{"formula": "film of tantalum nitride (10-10) (P-6m2) on chalcopyrite copper indium telluride (001)", "xc": "r2SCAN+rVV10", "shortest interatomic distance across the interface [Å]": 2.16, "interface dipole potential [eV]": -0.12}
{"formula": "In0.5Al0.5P/Al0.625Ga0.375P0.75Sb0.25 on GaAs(001)", "xc": "HSE06+SOC", "conduction band discontinuity ΔE_c (positive if higher in the second layer) [eV]": -0.043, "valence band discontinuity ΔE_v (positive if higher in the first layer) [eV]": -0.633, "calculated band gap E_g of the first layer [eV]": 2.199, "calculated band gap E_g of the second layer [eV]": 1.523}
{"formula": "interface of germanium with Hg0.0625Zn0.5Cd0.4375S, (110) orientation, at the in-plane lattice constant of Ge", "xc": "HSE06+SOC", "remark": "this method failed a lab check: barrier for electrons", "conduction band discontinuity ΔE_c (positive if higher in the second layer) [eV]": -0.251}
{"formula": "film of hexagonal SrIn2P2(10-10) on cubic strontium zirconate (110)", "xc": "r2SCAN+rVV10", "work of separation (WoS) [J/m^2]": 0.81, "shortest interatomic distance across the interface [Å]": 2.15, "interface dipole potential [eV]": 0.22}
{"formula": "aluminum antimonide (001)/gold interface", "xc": "r2SCAN with HSE06 band edges", "remark": "this method failed a lab check: a barrier's change between two contacts on one III–V crystal; this method failed a lab check: a barrier's change between two nitrides or other such compounds on Si or Ge", "electron barrier height [eV]": 1.05, "hole barrier height [eV]": 0.52, "lab value": "Au on AlSb: Schottky barrier for electrons = 1.03 eV (300 K, n-type, chemically etched surface, I-V), Schottky barrier for holes = 0.55 eV (300 K, p-type)"}
{"formula": "Im-3m K(110) on F-43m GaP(110)", "xc": "r2SCAN+rVV10", "shortest interatomic distance across the interface [Å]": 3.12, "interface dipole potential [eV]": -2.64}
{"formula": "film of trigonal MgAl2C2(0001) on trigonal lanthanum oxide (0001)", "xc": "r2SCAN+rVV10", "work of separation (WoS) [J/m^2]": 1.03, "shortest interatomic distance across the interface [Å]": 1.86, "interface dipole potential [eV]": 0.82}
{"formula": "largely disordered Sr3Ir on amorphous HfO2", "xc": "DFT (r2SCAN)", "remark": "a learned potential made the glass", "Φ_m,vac (separated metal slab) [eV]": 2.635, "unrelaxed W_ad [J/m^2]": 2.846}